Ba3MnO4 (No. 114) by r²SCAN+U → atomic volume 19.7 A^3/atom
ordered NiGe0.25Si1.75 (No. 215), H interstitial (H_i) by r²SCAN → binding energy of a single interstitial H atom -1.67 eV, effective volume of one added hydrogen atom 2.4 Å³, net cell magnetic moment change ΔM for one added H atom 0.00 Bohr magnetons
Cd4OTe3 (No. 121) by r²SCAN+rVV10 → formation energy -0.62 eV/atom
EuHf6WO16 (No. 1) by r²SCAN → formation energy -3.50 eV/atom
(110)-oriented Li6Sn8SbBr24 surface (No. 15) by r²SCAN → surface energy per unit area 0.08 J m-2
(112)-oriented YCuF4 surface (No. 88) by r²SCAN → surface energy per unit area 0.34 J m-2
(110)-oriented Rb5Ce2GdS8 surface (No. 12) by r²SCAN+rVV10 → surface energy per unit area 0.54 J m-2
(101)-oriented Ce2Ta2C3 surface (No. 12) by r²SCAN → surface energy per unit area 1.66 J m-2
(001)-oriented RuAl2 surface (No. 139) by r²SCAN → surface energy per unit area 1.77 J m-2
Nb3GaSi5 (P3121), (11-21) surface by r²SCAN → surface energy per unit area 1.96 J m-2
(111)-oriented ordered TiFe2Sn0.5Si0.5 surface (No. 123) by r²SCAN → surface energy per unit area 2.17 J m-2
(100)-oriented TiSi2-type titanium digermanide surface by DFT-LDA → work function φ 4.78 eV